formula & space group & system & functional & remark & result \\
\hline
amorphous In-Ga-Zn oxide (In:Ga:Zn = 3:2:1) & - & Zn atom (bonded to 4 O; 3.98 Å from the defect) at an O vacancy (charge +2; the missing O was bonded to 1 In and 2 Ga; nearest metals In at 2.3 Å, Ga at 2.3 Å, Ga at 2.4 Å, In at 2.9 Å and In at 3.4 Å) & DFT (r2SCAN) & such values missed their lab check; a learned potential made the glass; includes a lasting rearrangement of the glass & ⁶⁷Zn C_Q 25.7 MHz; electric field gradient asymmetry parameter 0.18 \\
alpha-BeO & - & complex of B incorporated on the Be sublattice and a vacant Be site, lowest-energy configuration for each charge state & hybrid DFT (HSE06) & not checked against measurements & formation energy change ΔE_form of the defect in charge state 0 for a -1.5% hydrostatic change in cell volume -6 meV; formation energy change ΔE_form of the defect in charge state 0 for a +1.5% hydrostatic change in cell volume -3 meV; formation enthalpy change of the defect in charge state 0 with -2% equibiaxial strain in the (001) plane 41 meV; formation enthalpy change of the defect in charge state 0 with +2% equibiaxial strain in the (001) plane -104 meV; change in defect formation energy at -1% strain under uniaxial stress along [100] for charge state 0, most favorable orientation 10 meV; change in defect formation energy at +1% strain under uniaxial stress along [100] for charge state 0, most favorable orientation -18 meV \\
NiSi2(111)/TiN(111) coincidence interface with Si and N terminations respectively, Cu on a Si site & - & solute on an Si site 1.7 Å from the interface, one per 0.88 nm², 7:12 cell match, 10.9° rotation, TiN strain -2.8% and -2.8% & DFT (r2SCAN) & not checked against measurements; an idealized interface, with no sites tried inside the TiN & E_seg relative to a substitutional site in bulk NiSi2 (negative if bound) 1.14 eV \\
bare Mo(110) & - & band of the skeletal bend at Ru bonded to six C and three Mo (one mode per cell) at the reacting site after the step Ru(dmbd)(CO)3 → Ru(dmbd)(CO)2* + CO* (dmbd = 2,3-dimethylbutadiene), 1.1 nm² cell & DFT-PBEsol & such values missed their lab check in r2SCAN+rVV10; the product may have lower forms & ω_harm 463 cm^-1 \\
the reaction SiH3CH3* → CH3* + SiH3* on Si-terminated TaSi2(10-12) precovered with 15.7 F per nm² & - & 1.53 nm² cell & rev-vdW-DF2 & this method missed its lab check on clean surfaces' barriers; the layer has a lower arrangement that the search missed; the barrier may be too high, as the path starts above the reactants' lowest state; the surface itself rearranges; counts from the reactant's rearranged layer; the top may be too high, as its layer is in a higher form than the reactant's; the search may have missed a lower arrangement of the layer; may include a further rebuilding of the surface & transition-state level on the energy profile, with the gas-phase reactant as zero 1.32 eV \\
a-InZnO (In:Zn = 2:1) & - & O atom (bonded to 1 In and 3 Zn; 3.24 Å from the defect) at an O vacancy with one H 2.8 Å away (charge -1; as H on metal; the missing O was bonded to 3 In; the metals nearest to the vacant site are In at 1.4 Å, Zn at 2.0 Å, Zn at 2.4 Å, In at 2.5 Å and Zn at 3.2 Å) & HSE06 on r2SCAN geometries & such values missed their lab check; a learned potential made the glass; the structure isn't a minimum in HSE06; it may ionize in a larger cell; metals trap two of the electrons, and in HSE06 such forms are almost never as stable as charge +1 & oxygen-17 quadrupolar coupling C_Q -3.49 MHz \\
α-cristobalite SiO2(101) with 4.9 single silanols per nm² & - & gain peak (mostly the O-H stretch of OH bonded to Hf and Si) in the infrared difference spectrum (after less before, reacting groups only, field normal to the surface, 20 cm-1 line width) of the step O-Hf(OMe)3* + H2O → O-Hf(OH)(OMe)2* + MeOH (earlier: Hf(OMe)4 monomer binds at O-H and loses OMe as MeOH), 1.6 nm² cell & r2SCAN+rVV10 & not checked against measurements; the product may have lower forms & ΔI_IR gained per cell (equal-height single line) 7.2 km/mol \\
zircon-type ZrSiO4 & - & Mn incorporated on the Si sublattice & DD-RSH-CAM & - & nearest-neighbour distance d_NN of Mn (neighbour: O), charge +3 1.62 angstrom; off-center displacement of Mn (charge state +3) 0.16 angstrom; nearest-neighbour distance d_NN of Mn (neighbour: O), charge +1 1.65 angstrom; off-center displacement of Mn (charge state +1) 0.00 angstrom; nearest-neighbour distance d_NN of Mn (neighbour: O), charge 0 1.73 angstrom; off-center displacement of Mn (charge state 0) 0.00 angstrom \\
gaseous LaO & - & name: lanthanum monoxide & binary-encounter-Bethe (BEB) theory on G0W0 levels//ωB97X-D3(BJ) & not checked against measurements & electron-impact ionization rate constant (Maxwellian EEDF, T_e = 2 eV) 3.3e-15 m³/s; electron-impact ionization rate constant (Maxwellian EEDF, T_e = 3 eV) 1.1e-14 m³/s; electron-impact ionization rate constant (Maxwellian EEDF, T_e = 5 eV) 3.6e-14 m³/s; electron-impact ionization rate constant (Maxwellian EEDF, T_e = 10 eV) 1.1e-13 m³/s \\
ZnSe & - & Au interstitial, optimal growth conditions for doping, Au at 0 eV on a chemical-potential scale where the pure element is 0 & r2SCAN with HSE06 band edges & a lower state may be missing; not checked against measurements & energy of formation for net charge +1 with the electron chemical potential at the VBM 0.88 eV; energy of formation for net charge -1 with the electron chemical potential at the VBM 5.67 eV; ΔH_f (E_F = E_VBM + E_g/2) 2.09 eV \\
XeF2 on fluorinated cubic bixbyite Y2O3(111) with F_br at 3.1 nm⁻² & - & coverage 0.52 per nm², reacted: split into Xe (on Y) and 2 × F (on Y), 2 Xe-F bonds opened & r2SCAN+rVV10 & not checked against measurements; other products may be lower & reactive adsorption energy from the gas (negative if exothermic) -3.62 eV \\
Rh & Fm-3m, No. 225 & pair of substitutional aluminum (replacing rhodium) and interstitial nitrogen atoms, 2.08 Å pair in a 108-site cell, 4 host atoms common to both first shells, N–Rh coordination number 5 & DFT (r2SCAN) & - & excess relaxation volume of the pair over the two separated defects combined -0.6 Å³; maximum displacement d_max of the host atoms 0.10 angstrom; Bader charge on Al 2.11 e; shortest Al-Rh interatomic distance 2.59 angstrom; Al off-site displacement 0.16 angstrom; Bader charge on N -1.12 e \\
MoN & Pnma, No. 62 & V_N–Br complex, Br coordinated by 6 Mo and 8 N, vacancy formation energy included, Br from HBr releasing H2, removed N referenced to elemental N & DFT (r2SCAN) & not checked against measurements; the defect's cell may have distorted, which slightly raises its energy & solution energy without ZPE correction 6.55 eV; E_sol (with ZPE) 6.57 eV \\
breaking of the Si-N bond by H2PO4⁻(aq) in SiN_x modeled as the cluster Si(NH2)2F-N(SiH3)2 & - & associative pathway, 3 additional explicit waters, etchant concentration 1 mol/L & r2SCAN-D4/SMD//B3LYP-D4 & this method missed its lab check; probably overstates the barrier, as another protonated group would leave first; ωB97M-V's Si-N barriers are far below those from measured etch rates & Δ‡G at 25 °C (greatest increase from the reactants or any preceding local minimum) 42.3 kJ mol⁻¹; log10 of the pseudo-first-order Eyring rate constant per bond in s⁻¹ at 25 °C and 1 mol/L etchant 5.4 \\
wurtzite AlN with 12.5% Ga and 12.5% Y on the cation sublattice & - & no applied stress, one quasirandom Al36Ga6Y6N48 supercell, single-domain homogeneous reversal by way of the h-BN-type structure & r2SCAN+rVV10 & this method missed its lab check; real films switch at far lower fields & ideal coercive field from the steepest point of the switching energy profile, forward 29.1 MV/cm; intrinsic coercive field for backward switching, from the steepest slope of the energy path 29.5 MV/cm \\
monoclinic ZrO2 & P2_1/c, No. 14 & Ga incorporated on the Zr sublattice, charge 0, spin 1/2, about C1 symmetry, nucleus: O with 1 Ga at 2.03 Å and 2 Zr at 2.03 to 2.05 Å, 2.71 Å from the atom with the most spin & DD-PBE0 on HSE06 geometries & a lower, rearranged state exists & ¹⁷O isotropic hyperfine coupling constant -2.37 MHz; anisotropic ¹⁷O hyperfine coupling constant b (A∥ = a + 2b) -4.22 MHz; ¹⁷O nuclear quadrupole coupling e²Qq/h -0.95 MHz; site spin magnetisation (Voronoi-cell integration) 0.022 electrons \\
bare Ta(110) & - & ordered monolayer of the thiol C11H22S (R-SH → RS* + ½ H2, R = undec-10-enyl), 4.35 molecules per nm², 1 per cell & optB88-vdW on rev-vdW-DF2 geometries & not checked against measurements; noisy by about 0.05 eV & work function of the surface without the monolayer 4.99 eV \\
AlSb (F-43m) with Ge on 1.56% of the Sb sites (2.7×10²⁰ cm⁻³) & - & periodic array of neutral dopants, at the undoped r2SCAN+rVV10 lattice & DFT (r2SCAN) & not checked against measurements & mean stress-free linear lattice strain -0.111 %; dopant-induced linear strain normalized to dopant density -4.13 Å³; calculated lattice-strain contribution to the doping-induced band gap change -0.005 eV \\
a-GaZnO (Ga:Zn = 2:1) & - & Ga atom (neighbours O at 1.81, 1.84, 1.84 and 1.89 Å; nearest metal Zn at 2.87 Å; 3.58 Å from the defect) at interstitial H (charge +1; as a hydroxyl; nearest metals Zn at 2.4 Å, Ga at 2.4 Å, Ga at 2.6 Å, Zn at 2.6 Å and Ga at 2.8 Å) & LAK on r2SCAN geometries & such values missed their lab check; a learned potential made the glass; includes a lasting rearrangement of the glass & nuclear quadrupole coupling constant C_Q of ⁷¹Ga 18.5 MHz; electric field gradient asymmetry parameter 0.12 \\
ligand-exchange pathway from SiH2I2 + SiF4 to SiHFI2 + SiHF3 in the gas phase & - & - & ωB97M-V//ωB97X-D3(BJ) & - & Eckart tunnelling factor κ at 100 °C for the highest TS 1; Eckart tunnelling factor κ at 200 °C for the highest TS 1; Eckart tunnelling factor κ at 300 °C for the highest TS 1; Eckart tunnelling factor κ at 400 °C for the highest TS 1 \\
2×1-reconstructed clean Si(001) & - & reaction Ge2H6(g) → Ge2H5* + H* (dissociative adsorption) at the two atoms of one dimer (bare Ge and bare Ge), in-plane supercell area 2.36 nm² & RPBE//r2SCAN+rVV10 & not checked against measurements & reactant adsorption energy (negative if bound) -0.01 eV \\
clean (2×2)-reconstructed InN(000-1) with indium adatoms & - & reaction In(CH3)3(g) → In(CH3)2* + CH3* (dissociative adsorption; In(CH3)2 goes to the N rest atom and CH3 to the In adatom) at an adatom and the nearest rest atom (bare In and bare N), in-plane supercell area 1.30 nm² & RPBE//r2SCAN+rVV10 & not checked against measurements & reactant adsorption energy (negative if bound) -0.68 eV; energy of the product relative to the separated reactants -1.97 eV \\
HfS2 (P-3m1) with Nb replacing 2.08% of the Hf atoms, i.e. 3.1×10²⁰ Nb atoms per cm³ & - & bulk layered crystal, periodic array of neutral dopants, at the undoped r2SCAN+rVV10 lattice, site symmetry 2/m, no spin-orbit coupling & r2SCAN on r2SCAN+rVV10 geometries & not checked against measurements; another form is close in energy, and other methods may prefer it & valence-band shift ΔE_v relative to the undoped crystal, aligned at the host cores -0.003 eV; Bloch spectral weight of the VB edge 100 %; Nb contribution to the valence band maximum 0.0 %; valence band edge spin splitting (minority minus majority) 0.002 eV; CBM energy of the doped crystal relative to the pristine CBM, after alignment at the host cores -0.013 eV; fraction of spectral weight preserved at the conduction band edge 69 % \\
the gas-phase ligand exchange NbF5 + In(CH3)3 → Nb(CH3)F4 + In(CH3)2F & - & - & ωB97M-V//ωB97X-D3(BJ) & not checked against measurements & enthalpy of the singlet transition state for step 2 of 2 relative to the separated reactants at 298 K -52.6 kJ mol⁻¹ \\
amorphous In-Ga oxide (In:Ga = 1:1) & - & O atom (bonded to 1 In and 2 Ga; to 2 In and 2 Ga without the defect; 2.55 Å from the defect) at an O vacancy holding one H (charge +1; as H on metal; the missing O was bonded to 3 In and 1 Ga; nearest metals In at 2.0 Å, In at 2.1 Å, Ga at 2.4 Å, In at 2.6 Å and In at 3.8 Å) & HSE06 on r2SCAN geometries & such values missed their lab check; a learned potential made the glass & oxygen-17 quadrupolar coupling C_Q -3.69 MHz \\
ZnO & - & complex of Ag incorporated on the Zn sublattice and Mg incorporated on the Zn sublattice, charge +1, spin 1, about C1 symmetry, nucleus: O with 1 Mg at 1.93 Å, 2 Zn at 1.98 to 2.00 Å and 1 Ag at 2.09 Å, 2.09 Å from the atom with the most spin & PBEsol on HSE06 geometries & - & ¹⁷O isotropic hyperfine coupling constant -4.73 MHz; anisotropic ¹⁷O hyperfine coupling constant b (A∥ = a + 2b) -8.39 MHz; site spin magnetisation (Voronoi-cell integration) 0.150 electrons \\
amorphous Ta2O5 sandwiched between TiN(001) electrodes & - & Ta atom (bonded to 4 O at 1.88 to 2.01 Å and 1 N at 2.15 Å; 2.3 Å into the amorphous Ta2O5 from the electrode's outer plane) in a stack & LAK ΔSCF on r2SCAN geometries & atoms' shifts narrowly missed their lab check; one small model of the interface; a final state screened by an electron from the metal, up to 1 eV under the poorly screened one; the oxide's binding energies are probably too high & Fermi-referenced Ta 4f binding energy of the solid minus the vacuum-referenced value for TaF5 gas -10.45 eV \\
P substituting for Al at the coincidence interface of Al-terminated θ-CuAl2(001) with Ta-terminated WC-type TaN(0001) & - & one solute atom per 1.08 nm², matched at 3:15 surface cells, rotated by 15°, TaN strained by 0.1% and -3.7% & DFT (r2SCAN) & not checked against measurements; an idealized interface, with no sites tried inside the TaN; may depend strongly on the coverage; the host has moments that may be an artifact; the conductor would break within itself first; the fracture surfaces are metastable & FS segregation energy on the TaN side of the fracture with respect to substitutional solute in bulk CuAl2 (negative favors segregation) -2.93 eV \\
an extra C atom in amorphous Al60Ti40 & - & in one cell, at the most stable site, with nearby atoms Ti 2.03, Ti 2.04, Al 2.07, Ti 2.12, Ti 2.18, Ti 2.18 Å away, without zero-point energy & PBEsol on rescaled r2SCAN geometries & not checked against measurements; a learned potential made the glass & solution energy per atom at the lowest-energy site, referenced to diamond -1.11 eV \\
GaP & - & complex of a vacant P site and the H interstitial, charge -1, spin 1/2, about Cs symmetry, nucleus: Ga with 4 P at 2.35 to 2.37 Å, 3.97 Å from the atom with the most spin & DD-PBE0 on HSE06 geometries & - & site spin magnetisation (Voronoi-cell integration) 0.030 electrons \\
gaseous Fe(CO)3(PF3)⁻ & - & anion of: tricarbonyl(trifluorophosphine)iron & ωB97M-V//ωB97X-D3(BJ) & - & spin multiplicity of the lowest electronic state 2 \\
bixbyite In2O3 & Ia-3 & C on O's site next to F on O's site, charge +1, C1 symmetry, atom: the defect's F, with 4 In as neighbours & DFT (r2SCAN) & - & largest wavenumber from the one-atom partial Hessian (rest of the lattice frozen) 399 cm^-1; Einstein wavenumber along the intermediate principal axis (all other atoms fixed) 226 cm^-1; lowest principal Einstein frequency of the atom with the rest of the lattice held fixed 207 cm^-1 \\